We ran CCSD(T)//ωB97X-D3(BJ) on the RuI2(CO) + CO dissociation channel of the isolated RuI2(CO)2 molecule (remark: not checked against measurements) and found that its ΔE_diss(0 K) is 1.79 eV. When the gas-phase dissociation MoCl4(NEtMe) → MoCl4 + NEtMe is calculated with B2GP-PLYP-D3(BJ)//ωB97X-D3(BJ) (remark: not checked against measurements), the ΔE_diss(0 K) is 2.12 eV. We ran r²SCAN-D4//ωB97X-D3(BJ) on the gas-phase dissociation NBr3 → NBr2 + Br (remark: not checked against measurements) and found that its ΔE_diss(0 K) is 1.03 eV. When the gas-phase dissociation P(SiH3) → P + SiH3 is calculated with r²SCAN-D4//ωB97X-D3(BJ) (remark: not checked against measurements), the ΔE_diss(0 K) is 2.62 eV. We ran CCSD(T)//ωB97X-D3(BJ) on the gas-phase dissociation MgEtCl → MgEt + Cl (remark: not checked against measurements) and found that its ΔE_diss(0 K) is 4.89 eV. We ran B2GP-PLYP-D3(BJ)//ωB97X-D3(BJ) on the gas-phase dissociation CoHF → CoH + F (remark: not checked against measurements; spin-contaminated; an electronic state is unsure) and found that its ΔE_diss(0 K) is 5.50 eV. We ran B2GP-PLYP-D3(BJ)//ωB97X-D3(BJ) on the SbBr2 + NH2 dissociation channel of the isolated SbBr2(NH2) molecule (remark: not checked against measurements) and found that its ΔE_diss(0 K) is 2.75 eV. We ran r²SCAN-D4//ωB97X-D3(BJ) on the gas-phase dissociation MoO2Cl(NEtMe) → MoOCl(NEtMe) + O (remark: not checked against measurements; a ground state's spin is unsure) and found that its ΔE_diss(0 K) is 6.80 eV. When the gas-phase dissociation TiMe3 → TiMe2 + CH3 is calculated with B2GP-PLYP-D3(BJ)//ωB97X-D3(BJ) (remark: not checked against measurements), the ΔE_diss(0 K) is 2.70 eV. When the gas-phase dissociation BH3(SMe2) → BH3 + Me2S is calculated with r²SCAN-D4//ωB97X-D3(BJ) (remark: not checked against measurements), the ΔE_diss(0 K) is 1.22 eV. When the gas-phase dissociation BMeF → BMe + F is calculated with B2GP-PLYP-D3(BJ)//ωB97X-D3(BJ) (remark: not checked against measurements), the ΔE_diss(0 K) is 6.05 eV. When the gas-phase bond fission of TiH4 yielding TiH3 + H is calculated with PBE0-D3(BJ)//ωB97X-D3(BJ) (remark: not checked against measurements), the ΔE_diss(0 K) is 2.20 eV.